First-principles data

[r2SCAN with a full core hole] glassy InGaZnO₄, O atom (neighbours Ga at 1.83 Å (which has 4 O), Zn at 2.00 Å (4 O), In at 2.05 Å (4 O)), defect-free, quenched sample 7, rearranged to a lower form, 1 eV broadening, energy scale calibrated to ZnO's measured peak (remark: such values missed their lab check; a learned potential made the glass): O K-edge absorption threshold (taken at a cross-section of 0.25 Mb) = 531.73 eV, center of mass of the O K-edge XAS spectrum between 528 and 548 eV = 538.47 eV, oxygen K-edge absorption peak energy (1st of 3 peaks) = 534.4 eV, O K-edge absorption peak energy (2nd of 3 peaks) = 536.4 eV, hν at O K-edge XAS peak 3 of 3 = 544.9 eV